DFT results

compound & symmetry & case & functional & remark & result \\
\hline
OH- and NH-terminated β-Si$_{3}$N$_{4}$(0001) (6.0 OH/nm², 6.0 NH/nm²) & - & reaction Ru(PhEt)(Et-chd) → RuC8H12(H)* + C8H10* (addition of the surface's N-H to its Et-chd ligand and its Ru, with what it took from the surface in brackets, in which further bonds part too; Ru(PhEt)(Et-chd) = (1-ethyl-1,4-cyclohexadiene)(ethylbenzene)ruthenium), cell footprint 1.50 nm² & rev-vdW-DF2//r²SCAN+rVV10 & not checked against measurements; other bonds change too; the path runs on past a lower product; the slab has a lower form & adsorbed-product state energy with respect to the isolated reactants 1.28 eV \\
coincidence interface of Ru(0001) with TiN(001) & - & 16:11 lattice match, 4.3° rotation, strains of 3.1% and -0.2% in TiN & r²SCAN+rVV10 & not checked against measurements; an idealized interface & cleavage energy within the Ru, with the interfacial Ru layer remaining attached 5.78 J/m2 \\
gas-phase abstraction Ru(EtCp)(dmpd) + H → Ru(CH3C(CH2)CHC(CH2)CH2)(EtCp) + H2 & - & dmpd: 2,4-dimethylpentadienyl & ωB97X-D3(BJ) & - & Ru Hirshfeld charge (first product) 0.41 e; length of the new H-H bond in the second product 0.76 Å; order of the new H–H bond in the second reaction product from Mayer analysis 1.00 \\
ZrN & Fm-3m, cubic & free-standing 0.44 nm diameter [111] nanowire, periodic Zr$_{5}$N$_{5}$ cell of 10 atoms, current parallel to the wire, at 300 K & RPBE on rescaled r²SCAN geometries & not checked against measurements; gapped, so only thermal carriers conduct and the value is very unsure & ballistic conductance 0.0017 G₀; ballistic electrical conductance divided by cross-section area 0.0009 ×10¹⁵ S/m²; ballistic conductance per unit area normalised by its bulk value 0.0007; CRTA conductivity divided by the bulk value at identical τ 0.0001 \\
Al3Sc & Pm-3m & Ni on Al's site at the antiphase boundary on (111), with a shift of 1/2[1-10] & r²SCAN (VASP) & - & relaxation volume at a bulk-like site far from the fault plane -6.1 Å3 \\
bare RuAl(110) surface & - & C atom (in C10H9Co2O4; bonded to C and 2 Co, and to 2 Ru of the surface) of reacted dicobalt hexacarbonyl tert-butylacetylene (split into C10H9Co2O4 (on Al and Ru), 2 × CO (on Ru) and H (on Ru)), surface coverage 1.00 nm⁻² & r²SCAN ΔSCF on r²SCAN+rVV10 geometries & its lab check passed, but had no case like this; other products may be lower & C 1s XPS peak position on a Fermi-referenced binding-energy scale calibrated with one measured line 284.06 eV \\
isolated neutral Nb–Ta atom pair & - & zero of energy at infinitely separated atoms, lowest electronic state obtained & scalar-relativistic MP2 & not checked against measurements & interaction energy at a separation of 0.9 Å 349.4 eV; interaction energy at a separation of 1 Å 207.2 eV \\
amorphous In-Ga-Zn oxide (In:Ga:Zn = 1:1:2) & - & In atom (bonded to 6 O at 2.06 to 2.60 Å), defect-free, quenched sample 2 & LAK on r²SCAN geometries & such values missed their lab check, which had only other elements; a learned potential made the glass & ¹¹⁵In quadrupolar coupling constant C_Q -288 MHz \\
C at the Σ11 (332)[1-10] symmetric tilt grain boundary in fcc Cu & - & interstitial solute, areal density 3.34 nm⁻² & r²SCAN + Landauer transport & this method missed its lab check on pure metals' clean boundaries; may not be converged & Δγ$_{GB}$ (specific resistance change from the clean GB) 0.188 fΩ m²; specific resistance 0.371 fΩ m²; average electron reflection coefficient 29.4 %; area-normalised Landauer conductance, G/A 0.7926 ×10¹⁵ S/m² \\
a-ZrSiO$_{4}$ & - & reaction Si-O + H2O → Si-OH + H-O of one molecule with one Si-O bond, bond with the minimum transition-state energy among those sampled & rev-vdW-DF2 on r²SCAN+rVV10 geometries & barely checked against measurements; a learned potential made the glass; probably about 0.2 eV too low, to judge by coupled cluster on molecules; the search is unsure in glasses with a metal; includes the molecule's move from another atom, where it may react more easily & activation barrier ΔE‡ referenced to the molecule's most stable precursor state at the bond 0.80 eV \\
LaSi2 & I41/amd & La vacancy & RPBE + dilute-defect thermodynamics & not checked against measurements & E$_{f}$,eff (low T, stoichiometric composition) 0.75 eV \\
zinc-blende GaAs & F-43m & interstitial H, charge +1 & HSE06 hybrid DFT & from a small supercell, whose images affect the defect strongly; rough, as an atom is too loosely held to be harmonic & on-site force constant of H along the softest direction 0.5 eV/Å²; H self-force constant in the principal direction of intermediate stiffness 0.5 eV/Å²; H self-force constant along the stiffest principal axis 16.7 eV/Å² \\
Mo$_{5}$As$_{4}$ & I4/m, tetragonal & r²SCAN geometry & PBEsol + Boltzmann transport with a constant mean free path & not checked against measurements & three-axis average of the transverse orbital MR at a field-mean free path product of 100 T nm 1.4 %; three-axis average of the transverse orbital MR at a field-mean free path product of 1000 T nm 39 %; longitudinal orbital magnetoresistance Δρ/ρ at Bℓ = 100 T nm, averaged over three axes 0.82 %; longitudinal orbital magnetoresistance Δρ/ρ at Bℓ = 1000 T nm, averaged over three axes 25 % \\
the reaction CH3C(CH2)C(CH3)CH3* → dmbd* + H* on Ru/Si-terminated CsCl-type RuSi(110) & - & dmbd: 2,3-dimethylbutadiene & harmonic transition-state theory on r²SCAN+rVV10//rev-vdW-DF2 & the same calculation in rev-vdW-DF2 missed its lab check on barriers & decadic logarithm of the forward rate coefficient in s⁻¹ at 200 °C 7.0; decadic logarithm of the forward rate coefficient in s⁻¹ at 300 °C 8.1; decadic logarithm of the forward rate coefficient in s⁻¹ at 400 °C 8.9; log10 of the reverse rate constant in s⁻¹ at 300 °C, per site at unit coverages 7.0 \\
amorphous multicomponent oxide with In, Ga and Zn cations in a mole ratio of 2:2:1 & - & In atom (bonded to 5 O; 3.07 Å from the defect) at interstitial H (charge +1; as a hydroxyl; nearest metals In at 2.4 Å, In at 2.6 Å, Ga at 2.7 Å, In at 3.1 Å and In at 3.3 Å) & LAK on r²SCAN geometries & such values missed their lab check, which had only other elements; a learned potential made the glass; includes a lasting rearrangement of the glass & ¹¹⁵In quadrupolar coupling constant C_Q -183 MHz \\
SiMe2(NMe2)2 adsorbed on TiN(111), with a full layer of NH in the places of the next N & - & intact molecule, surface coverage 1.08 nm^-2 & r²SCAN+rVV10 & an idealized termination & adsorbate charge state from Bader charge analysis (net charge, electron gain negative) 0.00 e; Δφ upon adsorption -0.10 eV \\
dissociation of adsorbed SiO into adsorbed O and Si on Al/Co-terminated CoAl(110) & - & - & optB88-vdW//rev-vdW-DF2 & the same calculation in rev-vdW-DF2 missed its lab check & energy barrier for the surface reaction from the adsorbed initial state 0.35 eV; E$_{a}$,app (from the gas-phase reactant) -2.36 eV \\
Si_2O≡Si dangling bond near the Si(001)/Al$_{2}$O$_{3}$ interface & - & 0.6 Å into the Si from interface 1, the upper (001) face of Si against Al2O3, total charge 0, reaction: Si-H + HF → Si-F + H2 & HISS & one path at one site in one model; not checked against measurements & initial state (IS) energy with the noninteracting neutral passivated defect and HF gas molecule as the reference -0.45 eV; transition-state energy E$_{TS}$ referenced to the isolated neutral passivated dangling bond and HF(g) 1.40 eV; final-state energy relative to the isolated neutral passivated site and gas-phase HF -0.17 eV; E(separated products) − E(separated reactants) -0.95 eV \\
bare Ru(0001) & - & (cyclopentadienyl)tris(dimethylamido)hafnium adsorbed on a full inhibitor layer of butanoic acid (bound by nPrCOOH → C4H7O2* + ½ H2; 6.3 per nm²), less one molecule per cell,, 1.57 nm² cell & transition-state theory on optB88-vdW//r²SCAN+rVV10 & not checked against measurements; with estimated vibrations & base-10 logarithm of the rate constant for desorption of the intact molecule in s⁻¹ at 150 °C 10.5; base-10 logarithm of the rate constant for desorption of the intact molecule in s⁻¹ at 250 °C 12.2 \\
interstitial H near the SiO$_{2}$/Si(110) interface & - & 0.1 Å into the Si from interface 2, bonded to 2 Si at charge +1, bonded to 1 Si at charge -1, Fermi level at the VBM of Si, against H2 molecules & HSE06 hybrid DFT & one site in one model; not checked against measurements & E$_{form}$(q = 0) 1.48 eV; E$_{form}$(q = -1) 2.04 eV \\
bare Si(100), with buckled dimers (p(2×2)) & - & N atom (in C8H24N4Ta; bonded to 2 C and Ta; one of 3 alike) of reacted Ta(NMe2)5 (split into C6H18N3Ta (on Si) and 2 × C2H6N (on Si)), coverage 0.85 per nm² & PBEsol ΔSCF on r²SCAN+rVV10 geometries & not checked against measurements; other products may be lower & core-level N 1s binding-energy shift (relative to N bonded to 2 C and Ta in gaseous Ta(NMe2)5, the mean over its unlike such atoms) 1.36 eV \\
amorphous SiO$_{2}$ bearing 4.1 OH groups per square nanometer & - & O atom (in a molecule with no bond to the surface; bonded to C; accepting 2 H bonds from O) of intact adsorbed acetic acid, surface coverage 0.69 nm⁻² & HSE06 ΔSCF on r²SCAN+rVV10 geometries & its lab check passed, but had no case like this; one small patch, and a learned potential made the glass; the surface is metastable, as it has a lower form & O 1s BE (vs. E$_{vac}$ of the adsorbate-free surface, one-point calibration to experiment) 538.34 eV; ΔBE(O 1s) vs. the substrate peak 0.17 eV \\
single N-for-O substitution in an amorphous oxide with cation composition In:Ga:Zn = 2:3:1 & - & O site originally coordinated by Ga (1.87 Å) and two In (2.12 and 2.14 Å) & HSE06 (relaxed in HSE06) & a learned potential made the glass; not checked against measurements, and a related check on crystals missed; one site in one model & energy of the oxygen vacancy filling reaction with half a molecule of N$_{2}$ (defect charge 0 unfilled and -1 filled, Fermi level at the conduction band minimum, negative if favoured) 0.77 eV; energy of the oxygen vacancy filling reaction with half a molecule of N$_{2}$ (defect charge +2 unfilled and -1 filled, Fermi level at the conduction band minimum, negative if favoured) 0.45 eV \\
non-crystalline In-Zn oxide of metal composition In:Zn = 1:1 & - & O atom (neighbours Zn at 1.85 Å (which has 4 O), In at 2.13 Å (6 O), In at 2.19 Å (6 O); 3.82 Å from the defect) at an O vacancy (charge 0; the missing O was bonded to 4 In; nearest metals In at 1.7 Å, In at 2.2 Å, In at 2.3 Å, In at 2.6 Å and Zn at 3.1 Å), broadening width 1 eV, energies corrected to reproduce the experimental peak in ZnO & r²SCAN with half a core hole & such values missed their lab check; a learned potential made the glass; includes a lasting rearrangement of the glass & rising-edge energy at 0.25 Mb in the O K-edge absorption spectrum 530.81 eV; absorption-weighted mean photon energy ⟨E⟩ at the O K edge from 528 to 548 eV 538.60 eV; 1st peak energy in O K-XANES (of 4 peaks) 534.2 eV; position of the 2nd of 4 oxygen K-edge absorption peaks 539.7 eV; O K-edge XANES peak position (peak 3 of 4) 544.7 eV; energy of the 4th of 4 peaks in the oxygen K-edge X-ray absorption spectrum 547.4 eV \\
amorphous HfO$_{2}$ surface bearing 6.7 OH groups per nm² & - & reaction Ti(NMe2)4 → Ti(NMe2)3* + NMe2* (Ti(NMe2)4 = tetrakis(dimethylamido)titanium), 1.19 nm² supercell, gas pressure 10 Pa & transition-state theory on HSE06-D3(BJ)//r²SCAN+rVV10 & r2SCAN+rVV10 missed its lab check on sticking probabilities; a lower path may exist; includes a rearrangement of the surface; one patch of a glass that a learned potential made; the product can fall back, so it assumes a further step that takes 1 s; with estimated vibrations & log10 of the net rate per site in s⁻¹ at 150 °C, ignoring competing reactions -10.6; log10 of the net rate per site in s⁻¹ at 250 °C, ignoring competing reactions -11.7; log10 of the net rate per site in s⁻¹ at 350 °C, ignoring competing reactions -12.9; log10 of the net rate per site in s⁻¹ at 450 °C, ignoring competing reactions -13.7 \\
the gas-phase reaction HfI4 + SiH3OSiOSiH3 → Hf(SiI(OSiH3)2)I3 & - & second reactant: a molecular model of a twofold Si, which is a silylene; surface modeled: silica & r²SCAN-D4//ωB97X-D3(BJ) & not checked against measurements; the new group bends back onto the metal, which a surface may not allow; the bond is only partly broken in the product & ΔH$_{r}$(T = 298 K) -66.9 kJ mol⁻¹ \\
bare W(110) versus amorphous SiO2 with 4.1 OH per nm² & - & initial uptake of HfCl4 after the inhibitor (dimethylamino)trimethylsilane (100 Pa; a layer with a one-molecule gap in each cell wherever it stays), precursor at 10 Pa & transition-state theory on r²SCAN+rVV10 (no better than guessing on published processes) & this method missed its lab check on sticking probabilities; first steps on ideal surfaces, not a film's selectivity; one patch of a glass that a learned potential made; the slab has a lower form; this approach missed its lab check on selectivity; uptake on SiO2 may be too high; uptake on W(110) may be too high & log10 of the relative uptake rate on W(110) versus SiO$_{2}$ at 150 °C 1.5; log10 of the relative uptake rate on W(110) versus SiO$_{2}$ at 250 °C 2.0 \\
dissociative electron attachment to gas-phase MoSF yielding MoS⁻ + F & - & - & PBE0-D3(BJ)//ωB97X-D3(BJ) & not checked against measurements & 0 K thermochemical threshold energy 3.93 eV \\
dissociative (e,2e) ionization of gas-phase NbF$_{5}$(C$_{2}$H$_{4}$) to C$_{2}$H$_{4}$⁺ and neutral NbF$_{5}$ & - & - & ωB97M-V//ωB97X-D3(BJ) & not checked against measurements & 0 K thermochemical threshold energy 10.61 eV \\
the gas-phase reaction Cr(CO)5(thf) → Cr(CO)5 + THF & - & thf: tetrahydrofuran & CCSD(T)//PBE0-D3(BJ) & the program warned about an electronic state & bond dissociation enthalpy (BDE) at 298 K 111.8 kJ mol⁻¹ \\
amorphous InGaZnO4 & - & O atom (bonded to 1 In and 2 Ga at 1.83 to 2.17 Å), defect-free, quenched sample 7 & LAK on r²SCAN geometries & such values missed their lab check; a learned potential made the glass & C_Q(¹⁷O) 4.37 MHz \\
monoclinic ZrO2 & P21/c & Ge on Zr's site, net spin 1 μB at charge -1 and 0 μB at charge -2 & HISS + one-dimensional multiphonon theory with HSE06 coupling & one charge is never the lowest (negative U); such values missed their lab check badly, and real capture can be far faster & σ$_{n}$ (direct multiphonon, 300 K, q = -1) 2.3e-17 cm² \\